First-principles data

r²SCAN run on Cd4MgZnSe5Te (Cm) (remark: without LO-TO splitting) finished: highest phonon wavenumber at q = 0 (without LO–TO splitting) = 293 cm⁻¹
GGA-PBEsol run on epsilon-tantalum(III) nitride (P-62m) finished: mean density of states in a window of roughly ±0.4 eV centred on EF = 0.120 states/eV per atom
vdW-DF-cx run on Mn5Ir (C2/m) (remark: not the ground state) finished: mean density of states in a window of roughly ±0.2 eV centred on EF = 1.360 states/eV per atom, spin polarisation near the Fermi level = 7.05 %, highest spin moment of any atom = 0.831 Bohr magnetons
r2SCAN+D4 run on Bi2S2Se (Immm) finished: formation energy from the elements = -0.42 eV atom⁻¹
r²SCAN run on rock-salt BaO (Fm-3m), +2.4% biaxial strain in the (001) plane finished: crystallographic density Dx = 5.794 g/cm3, average nearest-neighbor distance = 2.727 Å, shortest O–neighbor distance in the first coordination shell = 2.727 Å, first-shell O bond distance (max.) = 2.839 Å, ε⊥ (normal to the (001) plane) = -1.641 %; vs experiment: unstrained BaO (Fm-3m): density 5.992 g/cm³
r²SCAN run on Ag2ZnSiSSe3 (Cm) finished: calculated electronic band gap = 0.96 eV
r2SCAN+SOC run on Hf2Mo (I4/mmm) finished: mean density of states in a window of roughly ±0.2 eV centred on EF = 1.294 states/eV per atom, mean carrier speed at the Fermi energy = 3.440 10⁵ m/s
HSE run on Mg3Zn2Te5 (I-4m2) finished: calculated electronic band gap = 2.60 eV
HSE run on Ta2Nb2CN (P3m1), (11-20) plane strained biaxially by +1% finished: mean density of states in a window of roughly ±0.2 eV centred on EF = 0.317 states/eV per atom, strain-induced change in total energy = 4.399 meV atom⁻¹, half-trace of the in-plane stress tensor (compression negative) = 5.160 GPa
r2SCAN+D3(BJ) run on AgC4N3 (Ima2) finished: frequency of the lowest Γ-point optical mode (negative values denote imaginary frequencies) = 39.86 cm⁻¹
HSE run on YLiSSe (Cmm2) (remark: without LO-TO splitting) finished: highest phonon wavenumber at q = 0 (without LO–TO splitting) = 367 cm⁻¹
GGA-PBEsol run on Sc3HfTa2P6 (C2/m) finished: V/N = 17.0 Å^3/atom
r²SCAN run on Pb5SeTe4 (C2/m), +3% biaxial strain in the (010) plane finished: V/N = 35.1 Å^3/atom
GGA-PBEsol run on KLi2P (R3m) (remark: without LO-TO splitting) finished: highest phonon wavenumber at q = 0 (without LO–TO splitting) = 469 cm⁻¹
r2SCAN+D3(BJ) run on Ga4AsP3 (P-43m) finished: formation energy referenced to the F-43m phases of GaP and GaAs = 5.376 meV atom⁻¹
HSE06+D3(BJ) run on 2H-tantalum(IV) selenide (P6_3/mmc), under uniaxial strain of -0.8% in the [1-100] direction finished: calculated electronic band gap = 0.00 eV; vs experiment: unstrained TaSe2 (2H, P63/mmc): band gap 0 eV (a metal, no gap)